Compound, System, Functional, Remark, "ε(+5/+4) − E_VBM, a-In2O3 [eV]"
an O vacancy with added N near the interface of amorphous HfO2 on amorphous In2O3, 5.4 Å into the amorphous HfO2 from interface 1, TASK, one site in one model; the passivant doesn't stay bonded at the defect; the defect moves or rebonds away from this site; a nearby site is lower; a lower state of another sort isn't counted; includes a wider rearrangement of the stack; an unsure charge correction; the same calculation in HSE06 missed its lab check, 1.09